Computed values

Calculations on the copper interstitial (Cuᵢ) in α-aluminum(III) oxide (defect charge +2, spin magnetic moment 1 μB) with HSE yield a copper–oxygen distance for the 2 closest oxygen neighbors of 1.93 Å, a stretching force constant between copper and each of its 2 nearest oxygen atoms of 8.6 eV/Å², an interatomic distance r(Cu–O) to the 3rd through 4th closest O atoms of 1.95 Å, a spring constant for stretching between copper and the 3rd to 4th closest oxygen atoms of 8.1 eV/Å², a d(Cu–O) for the 5th–6th nearest O atoms of 2.06 Å and a k_stretch(Cu–O) for the 5th–6th nearest O of 5.4 eV/Å².